* low-density non-crystalline InGaZnO4 (mass density 5.24 g/cm³), Zn atom (bonded to 4 O at 1.90 to 2.08 Å), pristine, quenched model 7: HSE06 on r²SCAN geometries (remark: such values missed their lab check; a learned potential made the glass; the sign means little, as η is near 1) quadrupole coupling C_Q of ⁶⁷Zn -20.7 MHz